According to HSE06 on r2SCAN geometries, a Ga atom (bonded to 4 O; 2.81 Å from the defect) at interstitial H (charge -1; as a hydroxyl; nearest metals Zn at 2.6 Å, Ga at 2.7 Å, In at 2.7 Å, Zn at 2.8 Å and Ga at 2.8 Å) in amorphous InGaZnO4 (remark: such values missed their lab check; a learned potential made the glass; metals trap two of the electrons, and in HSE06 such forms are almost never as stable as charge +1) has a ⁷¹Ga quadrupolar coupling constant C_Q of 17.8 MHz.

At the RPBE//r2SCAN+rVV10 level, the (0001) surface of α-Al2O3 with 5.1 HBr per nm² adsorbed on the clean surface (simulation cell with a 1.37 nm² cross-section parallel to the surface) shows a vacuum-level shift ΔE_vac from the unmodified surface, with the slab-interior potential as reference of 2.28 eV.

At the DFT (r2SCAN) level, Mn at the Σ9 (111)/(-1-15)[1-10] asymmetric tilt grain boundary in fcc Cu (one solute atom per 1.00 nm²) (remark: this method missed its lab check) shows a segregation energy at the most stable site, relative to a substitutional site in bulk Cu (negative = favorable segregation) of -0.26 eV.

At the optB88-vdW//rev-vdW-DF2 level, the conversion of surface-bound NH3 to surface-bound NH2 and one H adatom on Ru(0001) with acac preadsorbed at an areal density of 2.5 nm⁻² (1.59 nm² cell, acac: acetylacetonate) (remark: the same calculation in rev-vdW-DF2 missed its lab check on clean surfaces' barriers; the barrier may be too high, as the path starts above the reactants' lowest state) shows an activation barrier relative to the adsorbed reactant of 1.84 eV, a reverse activation barrier from the separately adsorbed products of 1.64 eV and an ETS − E(gas-phase reactant) of 0.32 eV.

According to ωB97M-V//r2SCAN+rVV10, the reaction O-H* + SiMe3(NMe2) → O-SiMe3* + HNMe2 (SiMe3(NMe2) = (dimethylamino)trimethylsilane) on aminated monoclinic HfO2(001), with 3.8 bridging NH2 and 3.8 bridging OH per nm² (1.06 nm² cell) (remark: r2SCAN+rVV10 missed its lab check on barriers; a lower path may exist; the slab has a lower form) has an energy barrier with respect to the adsorbed state of 2.28 eV and an energy of the transition state with respect to the separated reactants of 1.50 eV.

At the PBE0-D3(BJ)//ωB97X-D3(BJ) level, the gas-phase dissociative ionization e⁻ + SiEtF2 → SiF2 + C2H5⁺ + 2 e⁻ (remark: not checked against measurements) shows a thermochemical threshold at 0 K of 9.91 eV.

At the rev-vdW-DF2//r2SCAN+rVV10 level, Ru(EtCp)2 adsorbed on α-cristobalite SiO2(101) with 2.4 OSiMe3 and 2.4 OH per nm² (molecularly adsorbed at 0.61 per nm²) (remark: not checked against measurements; one of several forms of this termination) shows an Ead (negative values indicate attraction to the surface) of -0.60 eV.

At the ωB97M-V//PBE0-D3(BJ) level, the gas-phase reaction PMe2(iPr) → PMe2 + iPr shows a DH_298 (bond dissociation enthalpy) of 290.9 kJ/mol, a reaction free energy at 298 K and 1 bar of 231 kJ/mol, a reaction free energy at 500 K and 1 bar of 191 kJ/mol and a reaction free energy at 700 K and 1 bar of 151 kJ/mol.

At the optB88-vdW//rev-vdW-DF2 level, the (130) surface of ZrSi2 [Cmcm] (outer planes as cut: Zr/Si/Si/Zr at depths of 0.0/0.1/1.0/1.1 Å, axes: 3.7 × 14.8 × 3.7 Å) (remark: not checked against measurements) shows a specific surface energy (at mid-range chemical potentials) of 1.88 J m-2.

At the DFT (r2SCAN) level, TaN [P-6m2] (WC-type structure, in shear on (11-22) along [11-2-3], other stresses relaxed) shows a volumetric strain at a shear strain of 21% of 2.9 %, a volumetric strain at a shear strain of 24.5% of 4.0 % and a volumetric strain at a shear strain of 28% of 5.4 %.

At the HSE06//r2SCAN+rVV10 level, the removal of one surface atom as AlBr3(g) on initially bare (10-10)-oriented AlN after a surface uptake of 3.2 × 10¹⁴ HBr/cm² (simulation cell with a 0.93 nm² cross-section parallel to the surface) (remark: not checked against measurements; an upper bound) shows an E_removal (easiest site found, any ligands from the surface) of 6.88 eV.

According to ωB97M-V/SMD//B3LYP-D4 with no outer waters, the monocation [Ag(C3H4N2)(H2O)3]⁺ in water solution (roughly tetrahedral, singlet, ligand bound by 1 ring N, protonated at ring N; ligand, in any protonation state: pyrazole) has a Wiberg bond order between silver and the coordinated ring nitrogen of 0.25 and a silver–water Wiberg bond order (WBO) of 0.08.

At the PBEsol on HSE06 geometries level, a Cu_Ga center in monoclinic gallia (charge 0, spin 1, on the Ga site with 6 O at a mean 2.00 Å, about Cs symmetry, nucleus: Cu with 6 O at 1.94 to 2.05 Å, part of the defect and with the most spin) (remark: not checked against measurements) shows an e²Qq/h for ⁶³Cu of 6.35 MHz.

According to DD-PBE0 on HSE06 geometries, the Ti_Si-H_i associate in β-trisilicon tetranitride (charge -2, spin 1/2, about Cs symmetry, nucleus: Ti with 1 H at 1.78 Å and 4 N at 1.93 to 2.07 Å, part of the defect and with the most spin) has a Voronoi spin population of the atom of 0.837 electrons.

According to r2SCAN molecular dynamics, the recoil ejection of Cl from the surface of Si(111), with one H on each top Si atom, then modified (H replaced by Cl: 7.8 per nm²) (kick along the outward normal to the Cl atom, which has 1 Cl-Si bond to the surface and is outermost, 1.15 nm² cell at 0 K) (remark: this method missed its lab check on differences between elements' cohesive energies) has a threshold recoil energy of 4.85 eV and a recoil threshold energy normalised by the frozen-atom removal energy of 1.21.

At the rev-vdW-DF2 level, NH adsorbed on Mo(321) (1.11 nm² of surface per periodic cell) shows an electron work function at a surface coverage of 7.2 nm⁻² of 3.17 eV, an average Bader charge per adsorbate at a coverage of 7.2 nm⁻² of -0.95 e, an electron work function at a surface coverage of 9.0 nm⁻² of 3.04 eV, an average Bader charge per adsorbate at a coverage of 9.0 nm⁻² of -0.94 e, an electron work function at a surface coverage of 10.8 nm⁻² of 2.74 eV and an average Bader charge per adsorbate at a coverage of 10.8 nm⁻² of -0.93 e.

According to LDA + Kubo-Greenwood on PBEsol geometries, Al randomly substituted for Re in orthorhombic Al6Re [Cmcm] (mean over directions with stationary atoms, defect-to-lattice-site ratio 6.1:100, or 43% of the rhenium positions) (remark: not checked against measurements; the perfect host distorts too) has a residual resistivity ρ0 of 80.8 μΩ-cm and a residual resistivity per unit defect concentration of 13 μΩ cm per % of sites.

At the HSE06 on r2SCAN geometries level, a Zn atom (with a share of the trapped electrons; neighbours O at 1.92 and 2.00 Å; nearest metal Ga at 2.34 Å; 4.21 Å from the defect) at an O vacancy holding one H (charge -1; as H on metal; the missing O was bonded to 2 Ga and 1 Zn; nearest metals Ga at 1.7 Å, Zn at 1.8 Å, Ga at 2.5 Å, Zn at 3.1 Å and Zn at 3.3 Å) in amorphous Ga-Zn mixed oxide with a molar Ga-to-Zn ratio of 1:5 (remark: such values missed their lab check; a learned potential made the glass; metals trap two of the electrons, and in HSE06 such forms are almost never as stable as charge +1) shows a nuclear quadrupole coupling constant C_Q of ⁶⁷Zn of 47.9 MHz and an EFG asymmetry parameter η of 0.34.

According to rev-vdW-DF2, an adlayer of SiH3 on Si-terminated Mo3Si(110) (1.35 nm² cell) has an electron work function at a surface coverage of 0.7 nm⁻² of 4.53 eV, an average Bader charge per adsorbate at a coverage of 0.7 nm⁻² of -0.31 e, an electron work function at a surface coverage of 3.0 nm⁻² of 4.28 eV, an average Bader charge per adsorbate at a coverage of 3.0 nm⁻² of -0.31 e, an electron work function at a surface coverage of 3.7 nm⁻² of 4.06 eV and an average Bader charge per adsorbate at a coverage of 3.7 nm⁻² of -0.31 e.

According to DFT (r2SCAN), Pca2_1 HfO2:(Al,Ce) with 6.25% Al and 3.12% Ce on the cation sublattice and 1.56% charge-compensating V_O on the O sublattice (zero stress, single Hf29Al2CeO63 SQS, homogeneous polarization switching via Pbcm, O ions crossing the cation planes) (remark: the same calculation in r2SCAN+rVV10 missed its lab check; includes an atom's hop to another site; real films switch at far lower fields) has an Ec (intrinsic, max. path slope, forward) of 17.6 MV/cm and an ideal coercive field from the steepest point of the switching energy profile, backward of 18.6 MV/cm.

At the ωB97M-V/SMD//B3LYP-D4 with no outer waters level, aqueous [Fe(C2H4NO2)(H2O)4]⁺ (octahedral, quintet, ligand bound by 1 amine N and 1 carboxyl O; ligand, in any protonation state: glycinate) shows a Fe IAO atomic charge of 1.41 e, an intrinsic atomic orbital charge on the glycinate ligand of -0.75 e, an average IAO charge per water ligand of 0.08 e, an intrinsic atomic orbital (IAO) charge of the most positive hydrogen of 0.433 e and a Fe spin population of 3.78.

According to transition-state theory on RPBE//r2SCAN+rVV10, the reaction O-Hf(NMe2)3* + H2O → O-Hf(NMe2)2(OH)* + HNMe2 (co-reactant's ligand exchange; following O-H* + Hf(NMe2)4 → O-Hf(NMe2)3* + HNMe2; the grafted Hf is bonded to two O of the surface) on m-ZrO2(-111) surface hydroxylated with 4.5 bridge-bonded OH per nm² (cell cross-section 1.33 nm² parallel to the surface) (remark: r2SCAN+rVV10 missed its lab check on barriers; the barrier may be largely the molecule's release from another site) has a log10 r (r in s⁻¹ per free site), from the gas phase at 1 Torr and 200 °C of -4.4, a log10 r (r in s⁻¹ per free site), from the gas phase at 1 Torr and 300 °C of -3.3, a log10 r (r in s⁻¹ per free site), from the gas phase at 1 Torr and 400 °C of -2.5, a log₁₀ of the first-order rate constant for reaction from the adsorbed state, in s⁻¹, at 100 °C of -1.4, a log₁₀ of the first-order rate constant for reaction from the adsorbed state, in s⁻¹, at 200 °C of 1.6 and a log₁₀ of the first-order rate constant for reaction from the adsorbed state, in s⁻¹, at 300 °C of 3.6.

At the HSE06 on r2SCAN geometries level, an In atom (bonded to 5 O at 2.04 to 2.20 Å) in amorphous In-Ga mixed oxide with a molar In-to-Ga ratio of 3:1 (no defects, quench #4) (remark: such values missed their lab check, which had only other elements; a learned potential made the glass) shows a C_Q(¹¹⁵In) of -155 MHz.